First-principles data

Q: What does HSE06-D3//r2SCAN+rVV10 give for ZnMe2 adsorbed on bare amorphous InGaZnO4 (coverage 0.86 per nm², reacted: split into ZnCH3 (on O) and CH3 (on In), 1 Zn-C bond opened) (remark: not checked against measurements; one small patch, and a learned potential made the glass; other products may be lower)?
A: The ΔE_ads, reactive, from the gas phase (exothermic < 0) is -2.53 eV.

Q: What does rev-vdW-DF2//r2SCAN+rVV10 give for SiH3 on the bare p(2×2)-reconstructed Si(100) surface with buckled dimers (coverage 0.85 per nm², reacted: split into SiH (on Si) and 2 × H (on Si), 2 Si-H bonds opened) (remark: the same calculation in r2SCAN+rVV10 missed its lab check; other products may be lower)?
A: The ΔE_ads, reactive, from the gas phase (exothermic < 0) is -3.36 eV.

Q: What does RPBE-D3//r2SCAN+rVV10 give for AlMe3 adsorbed on fluorinated α-Al2O3(0001), with 5.1 terminal F and 5.1 bridging F per nm² (coverage 0.73 per nm², reacted: split into AlC2H6 (on F) and CH3 (on Al), 1 Al-C bond opened) (remark: not checked against measurements; counts from the monomer, though the vapour can be largely dimers; other products may be lower)?
A: The ΔE_ads, reactive, from the gas phase (exothermic < 0) is -1.99 eV.

Q: What does r2SCAN+rVV10 give for SiH3(NEt2) adsorbed on bare Ir(111) (coverage 0.98 per nm², reacted: split into SiC4H10N (on Ir) and 3 × H (on Ir), 3 Si-H bonds opened) (remark: this method missed its lab check)?
A: The ΔE_ads, reactive, from the gas phase (exothermic < 0) is -4.36 eV.

Q: What does r2SCAN+rVV10 give for adsorbed O3 on a bare monoclinic HfO2 (001) surface (coverage 0.95 per nm², reacted: split into O2 (on Hf) and O (on Hf and O), 1 O-O bond opened) (remark: the surface is metastable, as it has a lower form; other products may be lower)?
A: The ΔE_ads, reactive, from the gas phase (exothermic < 0) is -1.97 eV.

Task: estimate the ωB97M-V//r2SCAN+rVV10 result for SiCl4 on the 2×1 Ge(100) surface, each dimer half OH- and half H-terminated, with the OH ends all on one side of the row (coverage 0.78 per nm², reacted: split into SiOHCl3 (with OH from the surface, unbound) and Cl (on Ge), 1 Si-Cl bond opened) (remark: not checked against measurements; other products may be lower).
Answer: ΔE_ads, reactive, from the gas phase (exothermic < 0) -1.56 eV

Q: What does ωB97M-V//r2SCAN+rVV10 give for SiMe3Cl adsorbed on fluorinated β-Ga2O3(010), with 2.9 terminal F and 8.7 bridging F per nm² (coverage 0.73 per nm², reacted: split into SiC3H9 (on F) and Cl (on Ga), 1 Si-Cl bond opened) (remark: not checked against measurements; the surface is metastable, as it has a lower form; other products may be lower)?
A: The ΔE_ads, reactive, from the gas phase (exothermic < 0) is -1.92 eV.

Q: What does r2SCAN+rVV10 give for WOCl4 on clean RuAl(110) (coverage 1.00 per nm², reacted: split into WOCl3 (on Al and Ru) and Cl (on Al and Ru), 1 W-Cl bond opened) (remark: this method missed its lab check; other products may be lower)?
A: The ΔE_ads, reactive, from the gas phase (exothermic < 0) is -4.57 eV.

Q: What does RPBE give for the O adatom on Ru(0001) with 1 ML of fcc-site H (coverage 0.99 per nm², reacted: OH (with H from the surface, on Ru)) (remark: not checked against measurements; other products may be lower)?
A: The ΔE_ads, reactive, from the gas phase (exothermic < 0) is -4.43 eV.

Task: estimate the rev-vdW-DF2 result for HCl adsorbed on θ-TaN(0001), with a full layer of NH in the places of the next N (coverage 1.12 per nm², reacted: split into Cl (unbound) and H (on N), 1 Cl-H bond opened) (remark: not checked against measurements; an idealized termination; other products may be lower).
Answer: ΔE_ads, reactive, from the gas phase (exothermic < 0) -0.45 eV

Q: What does RPBE-D3//r2SCAN+rVV10 give for MeNH2 adsorbed on hydroxylated anatase TiO2(001), with 4.7 terminal OH per nm² (coverage 0.78 per nm², reacted: CH6N (with H from the surface, unbound)) (remark: not checked against measurements; the real surface's reconstruction is left out; other products may be lower)?
A: The ΔE_ads, reactive, from the gas phase (exothermic < 0) is -1.12 eV.

Q: What does r2SCAN+rVV10 give for GaMe3 adsorbed on dried amorphous SiO2, with strained, exposed Si and 1.4 free OH per nm² (coverage 0.69 per nm², reacted: split into GaC2H6 (on O) and CH3 (on Si), 1 Ga-C bond opened) (remark: this method missed its lab check; one small patch, and a learned potential made the glass; the surface is metastable, as it has a lower form; other products may be lower)?
A: The ΔE_ads, reactive, from the gas phase (exothermic < 0) is -3.18 eV.